At the r²SCAN+D4 level, the (1 -1 1) surface plane of bismuth(III) azide (Bi(N3)3) in P-1 shows an E_surf of 0.3 J/m².

At the Boltzmann equation in r²SCAN level, ZrGe2O6 in P-31m shows a ratio of largest to smallest principal lattice thermal conductivity at room temperature from the phonon Boltzmann equation at the r²SCAN level of 1.11, a smallest principal value of the lattice thermal conductivity tensor at room temperature from the Boltzmann transport equation with r²SCAN of 15.95 W m⁻¹ K⁻¹, a mean phonon Γ/ω (r2SCAN, 300 K) of 1.2 % and an orientation-averaged phonon thermal conductivity at room temperature from r²SCAN Boltzmann transport calculations of 17.16 W m⁻¹ K⁻¹.

According to r²SCAN+rVV10, the (3 3 -1) surface plane of HgZn2Se3 in Cc has an E_surf of 0.5 J/m².

At the r²SCAN+U level, Cu2GaO2(BO3) in P21/c shows a volume of 10 Å³ per atom.

According to r²SCAN+rVV10, Nb8Ru in Fmmm has a net spin moment of 0.0 μB/atom.

At the r2SCAN meta-GGA level, the (1 0 1) surface plane of Y2AlGe3 in Pnma shows a vacuum work function of 3.1 eV.

At the r2SCAN meta-GGA level, the (1 1 -2) surface plane of CeTeO5 in C2/c shows an IP of 7.1 eV.

According to Boltzmann equation in r²SCAN, In4GeS4 in Pa-3 has an off-diagonal fraction κOD/κL at room temperature (BTE, r2SCAN) of 4.68 %, a ratio of largest to smallest principal lattice thermal conductivity at room temperature from the phonon Boltzmann equation at the r²SCAN level of 1.00, a smallest principal value of the lattice thermal conductivity tensor at room temperature from the Boltzmann transport equation with r²SCAN of 4.22 W m⁻¹ K⁻¹, a mean phonon Γ/ω at room temperature (r2SCAN BTE) of 1.08 % and an average lattice thermal conductivity at room temperature (r2SCAN) of 4.22 W m⁻¹ K⁻¹.

At the r2SCAN meta-GGA level, Zr2AlC MAX phase shows a formation energy per atom of -0.7 eV/atom.

At the Meep, on r²SCAN with the gap of VASP's r²SCAN level, pyrochlore gadolinium ruthenate (gap: own, wavelength: 365, period: 100, width: 30, height: 150) shows a wire-grid PER at 365 nm of 13.9 dB and a 365 nm transmittance as a wire-grid polarizer of 73 %.

At the HSE06 hybrid DFT level, AlGeO3 in P-31m shows a calculated Eg (direct) of 5.04 eV, a calculated Eg (with SOC) of 5.04 eV, a density of 4.21 g/cc and an energy above the convex hull of competing phases of 6 meV/atom.

At the Boltzmann equation in r²SCAN, with Mg's mass set to 65.4 level, pyrite-type MgSe2 (temperature: 300, mass of: Mg, mass: 65.4) shows a wave-like tunneling fraction of the lattice thermal conductivity at room temperature from the Boltzmann transport equation in r2SCAN with the mass of one element altered of 4.76 %, a r2SCAN BTE 4ph share of heat-carrying phonon scattering at room temperature with mass substitution on one element of 8.2 %, a mean free path above which phonons carry half of the heat at room temperature (Boltzmann transport equation, r²SCAN, altered mass for one element) of 29.9 nm, a r2SCAN phonon thermal conductivity in the a direction at room temperature from Boltzmann transport theory with one element's mass artificially altered of 4.52 W m⁻¹ K⁻¹, a phonon thermal conductivity along the b axis at room temperature from r²SCAN Boltzmann transport calculations with the mass of one atomic species modified of 4.52 W m⁻¹ K⁻¹ and a phonon thermal conductivity in the c direction at room temperature from the BTE with r2SCAN force constants and one element assigned a different mass of 4.52 W m⁻¹ K⁻¹.

According to DD-r²SCANH with spin-orbit coupling, Sr2Ti3O8 in Pmmn has a calculated energy band gap of 4.2 eV.

At the r2SCAN meta-GGA level, La4Sn2O in I4/mmm shows a largest site-resolved magnetic moment of 0.19 μ_B, a magnetisation μ0M of 0.09 T and a magnitude of the spin polarization at the Fermi level of 47 %.

According to r2SCAN meta-GGA, orthorhombic MnCoGe has a volume of 13 Å³ per atom.

At the r2SCAN meta-GGA level, Zr3TaCo8 in R3m shows a K0 of 181 GPa.

At the r²SCAN+rVV10 level, the (1 3 1) surface plane of PtTh3Te2 in C2/m shows an E_surf of 1.0 J/m².

According to GGA-PBEsol, LiZr3In4 in P4/mmm has a density of 7.56 g/cc, an energy above the convex hull of competing phases of 3 meV/atom and a density of states at the Fermi energy of 0.56 per eV per atom.

According to r2SCAN meta-GGA, the (10-10) surface of Ca3SiO5 in P63mc has an IP of 4.8 eV.

At the G0W0@r²SCAN level, Ba2Ti5O9 in P4/mmm shows a band narrowing at EF from r2SCAN to G0W0 of -1 %, a G0W0 occupied bandwidth (r2SCAN starting point) of 7.75 eV and a Fermi-level renormalisation factor Z from single-shot GW on r²SCAN of 0.584.

According to r²SCAN+rVV10, the (0001) surface plane of Bi2In2S5 in P-3m1 has an E_surf of 0.1 J/m².

According to Boltzmann equation in r²SCAN+U, CaFeSi4O10 in P4/ncc has a wave-like tunneling fraction of the lattice thermal conductivity at room temperature from the Boltzmann transport equation with r2SCAN+U of 49.62 % and an average frequency-normalised phonon broadening at room temperature from r2SCAN+U Boltzmann transport calculations of 6.42 %.

According to r2SCAN meta-GGA, Sr2Fe3O3Se2 in Pbam has a density of 5.75 g/cc, an energy above the convex hull of competing phases of 100 meV/atom and a crystal binding energy relative to isolated atoms of 4.82 eV/atom.

According to r2SCAN meta-GGA, the (2 0 1) surface plane of SnGe2O6 in P42/mnm has an E_surf of 1.1 J/m².